First-principles data

scandium palladium telluride (Sc2Pd8Te) (P4/mmm), neutral interstitial H (H_i), 33-atom cell, from the pure elements by SG4 (remark: doubtful: it includes the strain energy of another functional's geometry) => E_form -0.09 eV
FrPbBi intermetallic (Imm2) by PET-MAD-S 1.6 (machine-learned potential) (remark: doubtful: it relaxed to a cell whose proportions differ from the given one's by over 8%) => formation energy per atom -0.32 eV/atom
CaZnIn intermetallic (P31m), Ag replacing Zn (Ag_Zn), 1 in 9 by LDA (remark: doubtful: it includes the strain energy of another functional's geometry) => substitution energy E_sub -0.06 eV
Os3O6Br5Cl (Fmm2) by MACE-MPA-0 (machine-learned potential) (remark: doubtful: it includes the strain energy of another functional's geometry) => excess enthalpy over a mechanical mixture of I4/mmm OsO2Cl2 and I4/mmm OsO2Br2 -5.773 meV atom⁻¹
MgPd6Zn5 (Cmmm), (010) surface, 12.3 Å film by r²SCAN => mean nearest-neighbor separation 2.622 angstrom, height difference between the highest and lowest nuclei in the film 10.37 angstrom, minimum interatomic distance 2.590 angstrom
TlNbOBr4 (C2), 2D sheet, 2 layers by r²SCAN => CBM effective mass 0.64 mₑ
TiTa2 intermetallic (I4/mmm), (110) facet, 11.6 Å film by r²SCAN => surface energy γ 2.31 J m-2
molybdenum indium sulfide (Mo3InS3) (P63/m), (0001) facet, 6.6 Å film by GGA-PBEsol => surface energy γ 1.12 J m-2